1. KGdN2H2 (0001) surface in R-3m: r2SCAN surface energy per unit area 0.24 J/m2
2. BaLaCuS3 in Pnma, NM calculation: r2SCAN heat of formation -2.00 eV/atom
3. CsIn3Br6 (1 0 1) surface in Pnnm: r2SCAN+rVV10 surface energy per unit area 0.21 J/m2
4. Co15Ge2Si3 in P4/mmm, (115) surface: r2SCAN meta-GGA (r2SCAN) adsorption energy for *O -0.46 eV
5. calcite-type scandium orthoborate in R-3c: r2SCAN ρ 3.44 g/cm³, decomposition energy (negative if stable) -18 meV atom⁻¹, cohesive energy 7.02 eV/atom [measured: density 3.45 g/cm³ (calcite type)]
6. Zn3In3As4Te2 (2 1 3) surface in P-4m2: r2SCAN+rVV10 surface energy per unit area 0.66 J/m2
7. La7Cu8RhO16 in C2/m: r2SCANh computed bandgap energy 2.88 eV
8. LuAlO3 (lutetium orthoaluminate) in Ia-3: HSE06 computed direct band gap 6.39 eV, computed energy gap including spin-orbit interaction 6.20 eV
9. Y4GaThS4 (0 0 1) surface in I4/m: PBEsol surface energy per unit area 0.78 J/m2
10. YbGaAlSe2S2 in P4: DD-RSH-CAM with spin-orbit coupling computed bandgap energy 3.40 eV
11. Sr10Sb2Te7 in Cmcm, neutral Te vacancy, Te-rich: r2SCAN+rVV10 formation energy 4.55 eV
12. Ti2Nb3S2 in I4/mmm: r2SCAN shear elastic modulus 46 GPa, elastic modulus 113 GPa